First-principles data

We ran r2SCAN+rVV10 on cubic SrO(100) grown on rhombohedral CdCN$_{2}$(01$\bar{1}$2) and found that its work of separation is 0.582 J/m², its shortest distance across is 2.29 Å and its interface dipole is -0.959 eV.

When cubic RbI(110) grown on orthorhombic CsS(101) is calculated with r2SCAN+rVV10, the work of separation is 0.264 J/m², the shortest distance across is 3.35 Å and the interface dipole is 0.840 eV.

When cubic PbS(111) grown on hexagonal CdS(0001)A is calculated with r2SCAN+rVV10, the work of separation is 0.627 J/m², the shortest distance across is 2.57 Å and the interface dipole is -0.460 eV.

We ran r2SCAN+rVV10 on cubic Ir(111) grown on cubic LiH(100) (remark: this method failed a lab check: work of separation) and found that its work of separation is 1.92 J/m².